{"compound": "trigonal CaBi2O6", "space_group": "P-31m, trigonal", "method": "mBJ", "calculated VBM–CBM gap [eV]": 2.61}
{"compound": "monoclinic ordered Sc0.25In0.25Ga0.5N", "space_group": "Cm, monoclinic", "method": "DFT-LDA", "calculated VBM–CBM gap [eV]": 1.26}
{"compound": "cubic K2GeH6", "space_group": "Fm-3m, cubic", "method": "HSE06 hybrid DFT", "calculated VBM–CBM gap [eV]": 1.92}
{"compound": "orthorhombic Na4InI5", "space_group": "Immm, orthorhombic", "system": "in the Na4AgI5 lattice", "method": "vdW-DF3-opt1", "calculated VBM–CBM gap [eV]": 2.04}
{"compound": "rhombohedral ordered Mg0.5Cd0.5O", "space_group": "R-3m, rhombohedral", "method": "M05-2X", "calculated VBM–CBM gap [eV]": 6.56}
{"compound": "cubic As4SiS8", "space_group": "F-43m, cubic", "system": "pressure: 0.5 GPa", "method": "DFT (PBEsol)", "calculated VBM–CBM gap [eV]": 0.94}
{"compound": "trigonal Ge11C", "space_group": "P3m1, trigonal", "method": "r2SCAN meta-GGA", "calculated VBM–CBM gap [eV]": 0.00}
{"compound": "monoclinic ordered Hf0.5Zr0.5STe", "space_group": "Cm, monoclinic", "method": "HISS", "calculated VBM–CBM gap [eV]": 0.55}